DFT results

With r2SCAN, we obtain for WNi4Al3 (space group I4/mmm) a mass per unit volume of 8.419 g cm⁻³, a mean nearest-neighbour (NN) spacing of 2.508 angstrom, a lattice parameter along the a axis of 4.183 angstrom, a lattice parameter c of 11.26 angstrom and an average of the 8 shortest interatomic distances from the Ni site of 2.521 angstrom.
With r2SCAN, we obtain for MoP₄Ta₂W (space group Pmm2) a mass per unit volume of 10.52 g cm⁻³, a mean nearest-neighbour (NN) spacing of 2.485 angstrom, a lattice parameter along the a axis of 3.237 angstrom, a b lattice parameter of 3.276 angstrom, a lattice parameter c of 11.39 angstrom and an average of the 6 shortest interatomic distances from the P site of 2.493 angstrom.